Calculated properties

formula	symmetry	case	theory	remark	result
alpha-Al2O3	R-3c	C on O's site next to Y on Al's site, in its lowest form at each charge	HSE06	the supercell may bias an open shell's anisotropy; not checked against measurements	dE_f/dε for biaxial strain in the (001) plane, tension positive, q = 0 -523 meV/%; dE_f/dε for uniaxial stress ∥ [100] (ε > 0 in tension, q = 0, min. over orientations) -219 meV/%; strain sensitivity of the defect formation energy under [100] uniaxial tensile stress, signed maximum over orientations (q = 0) -152 meV/%
cassiterite (SnO2)	-	Ca_Sn defect, in its lowest form at each charge	HSE06	the supercell may bias an open shell's anisotropy; not checked against measurements	dE_f/dε for biaxial strain in the (001) plane, tension positive, q = 0 -204 meV/%; dE_f/dε (uniaxial stress ∥ [100], tensile ε > 0, q = 0) -43 meV/%
rhombohedral perovskite AlLaO3	-	Sc_Al defect, in its lowest form at each charge	HSEsol	rough, as the host's stress is far from linear; the supercell may bias an open shell's anisotropy; not checked against measurements	biaxial strain coefficient of the formation energy ((001) plane, tensile strain positive) in charge state +1, Fermi energy at the valence-band maximum -318 meV/%; strain sensitivity of the defect formation energy under [100] uniaxial tensile stress, signed minimum over orientations (q = +1, Fermi level at VBM) -66 meV/%; max. dE_f/dε over orientations (uniaxial stress ∥ [100], tensile ε > 0, q = +1, E_F = E_VBM) -50 meV/%
polar orthorhombic HfO2	Pca2_1, No. 29	nearest-neighbor N_O–N_O pair, in its lowest form at each charge	HSE06	the supercell may bias an open shell's anisotropy; not checked against measurements	biaxial strain coefficient of the formation energy ((001) plane, tensile strain positive) in charge state +3, Fermi energy at the valence-band maximum -267 meV/%; first derivative of the defect formation energy with respect to tensile strain, [100] uniaxial stress, q = +3, Fermi level pinned at the top of the valence band -139 meV/%
monoclinic ZrO2	-	nearest-neighbor Ta_Zr–H_i pair, in its lowest form at each charge	r2SCAN	the supercell may bias an open shell's anisotropy; not checked against measurements	biaxial strain coefficient of the formation energy ((001) plane, tensile strain positive) in charge state -1, Fermi energy at the valence-band maximum -63 meV/%; first derivative of the defect formation energy with respect to tensile strain, [100] uniaxial stress, q = -1, Fermi level pinned at the top of the valence band -52 meV/%
HfSiO4	I4_1/amd, No. 141	Ni_Hf defect, in its lowest form at each charge	r2SCAN	the supercell may bias an open shell's anisotropy; not checked against measurements	biaxial strain coefficient of the formation energy ((001) plane, tensile strain positive) in charge state -2, Fermi energy at the valence-band maximum 37 meV/%; strain sensitivity of the defect formation energy under [100] uniaxial tensile stress, signed minimum over orientations (q = -2, Fermi level at VBM) 17 meV/%; max. dE_f/dε over orientations (uniaxial stress ∥ [100], tensile ε > 0, q = -2, E_F = E_VBM) 18 meV/%
MgO	Fm-3m	Na on Mg's site next to Na on Mg's site, in its lowest form at each charge	HSEsol	the supercell may bias an open shell's anisotropy; not checked against measurements	lower bound over defect orientations of the formation energy change per unit tensile biaxial strain in the (001) plane, defect charge 0 -176 meV/%; largest (most positive or least negative) strain derivative of the formation energy among defect orientations, (001) biaxial tension, q = 0 -144 meV/%; dE_f/dε for uniaxial stress ∥ [110] (ε > 0 in tension, q = 0, min. over orientations) -123 meV/%; strain sensitivity of the defect formation energy under [110] uniaxial tensile stress, signed maximum over orientations (q = 0) -12 meV/%
beta-Ga2O3	-	nearest-neighbor Mg_Ga–Sn_Ga pair, in its lowest form at each charge	DD-r2SCAN	the supercell may bias an open shell's anisotropy; not checked against measurements	biaxial strain coefficient of the formation energy ((001) plane, tensile strain positive) in charge state +1, Fermi energy at the valence-band maximum -158 meV/%; first derivative of the defect formation energy with respect to tensile strain, [100] uniaxial stress, q = +1, Fermi level pinned at the top of the valence band -34 meV/%
alpha-quartz SiO2	P3_221, No. 154	nearest-neighbor As_Si–V_Si pair, in its lowest form at each charge	HSE06	the supercell may bias an open shell's anisotropy; depends on the cell's size; not checked against measurements	dE_f/dε for biaxial strain in the (001) plane, tension positive, q = 0 -15 meV/%; dE_f/dε for uniaxial stress ∥ [100] (ε > 0 in tension, q = 0, min. over orientations) -48 meV/%; strain sensitivity of the defect formation energy under [100] uniaxial tensile stress, signed maximum over orientations (q = 0) 69 meV/%